Compound, Symmetry, Case, Theory, Result
Fe5Si, "P4/mmm, No. 123", -, PBEsol, lattice constant a 2.788 Å; lattice constant c 8.246 Å
Ca2ZnGa4Al3, "P-4m2, No. 115", "Sn_{Zn} center, 1 in 4", r2SCAN, lattice constant a 4.309 Å; lattice constant c 10.85 Å; mean distance from the doped site to its 4 nearest neighbours 2.748 Å; change in volume per atom 1.964 %